Formula & Case & Functional & Remark & Initial-state Zn 1s binding-energy shift (relative to its element's mean in the defect-free film) [eV] & Initial-state Zn 1s binding-energy shift (relative to the same atom without the defect) [eV] \\
\hline
amorphous InGaZnO4 & Zn atom (bonded to 4 O; 2.50 Å from the defect) at interstitial H (charge +1; as a hydroxyl; nearest metals In at 2.5 Å, Ga at 2.5 Å, Zn at 2.5 Å, In at 2.5 Å and In at 3.0 Å) & r2SCAN meta-GGA & not checked against measurements; a learned potential made the glass; without the cell's charged background, about 0.2 eV higher per unit of positive charge; with the core hole its sign may differ & 0.46 & 0.52 \\